Calculated properties

| Crystal | Space group | System | Functional | Result |
|---|---|---|---|---|
| hexagonal HoCd2 | P6/mmm | (0001) facet, terminated by half a plane of Ho over 2 Cd | r2SCAN | outer atoms move out from slab middle (Ho) -0.35 Å |
| triclinic copper tungstate | P-1 | (1 1 0) facet, terminated by O over WO, from the bulk band edges | HSE06 | electron affinity 4.98 eV |
| hexagonal Te2Se | P63mc | O substitutional on Se, at the allowed chemical potentials that minimize its formation energy | r2SCAN+rVV10 with HSE06 band edges | formation energy with Fermi level in mid gap 0.87 eV |
| monoclinic Mg2Si2As3P | C2 | (3 0 -1) facet, terminated by As over Mg2Si2AsP, from the bulk band edges | r2SCAN | ionization energy 5.51 eV |